Simulation summary

[HSE] (1 1 0)-oriented Al₅Co₂CuRu₂ surface (P4/mmm, no. 123), thickness t = 8.4 Å (remark: doubtful): density of states within about 0.2 eV of the Fermi level = 0.363 states/eV per atom
[optB88-vdW] TaMoSe3Te (Pmm2), neutral Mo vacancy (next to 4 Se and 2 Te), 24-atom cell, from the pure elements (remark: doubtful: the cells may differ in a second way, such as a distortion that only some of them made, so their differences needn't come from the stated change): formation energy = 2.44 eV